Simulation summary

1. Al1 In1 O6 Sc1 Y1 (R3, rhombohedral): DFT (PBE) average electron effective mass 0.46 m₀
2. Al4 As5 B1 (Imm2, orthorhombic): DFT (PBEsol) average electron effective mass 0.31 m₀
3. B2PN (Cm): DFT-LDA (remark: doubtful) average electron effective mass 0.43 m₀
4. CdCl2 (R-3m), sheet, 2 layers: DFT-LDA average electron effective mass 0.39 m₀
5. Mg1 O6 Si1 Sn1 Zn1 (R3, rhombohedral): RPBE average electron effective mass 0.30 m₀
6. BN (boron nitride) (Fmm2, orthorhombic), 2D sheet, layer count 3: non-SCC DFTB+LJ (tight binding) average electron effective mass 0.52 m₀
7. Mo2 S3 Se1 (P21/m, monoclinic): r2SCAN+rVV10 (remark: doubtful) average electron effective mass 0.62 m₀
8. α-HgI2 (P42/nmc): GLLB-SC average electron effective mass 0.21 m₀ [expt.: HgI2 (phase not stated): electron mass 0.39 m_e (along c, polaron mass, at 5 K or lower, cyclotron resonance)]
9. Ga5 In1 S2 Se4 (Cm, monoclinic): PBE+D3(BJ) average electron effective mass 0.13 m₀
10. Mn1 P2 S6 Sn1 (C2, monoclinic), 2D sheet, 1 ML: DFT-LDA average electron effective mass 3.07 m₀
11. MgGeO3 (C2/m): WC average electron effective mass 0.30 m₀
12. As1 Na6 P1 S4 Se4 (P1, triclinic): DFT (PBEsol) average electron effective mass 0.50 m₀
13. ε-indium monoselenide: PBE+D3(BJ) average electron effective mass 0.07 m₀ [expt.: InSe (phase not stated): electron mass 0.143 m_e]
14. CdI2-type magnesium iodide (P-3m1, trigonal), 2D sheet, layer count 4: r2SCAN+D3(BJ) (remark: doubtful: the result may have an error that comes from the set-up or the analysis) average electron effective mass 0.40 m₀
15. Ge3STe2 (Cm): GLLB-SC (remark: doubtful) average electron effective mass 0.18 m₀
16. C4 Si1 Ti3 (P-43m, cubic): DFT (PBEsol) average electron effective mass 0.76 m₀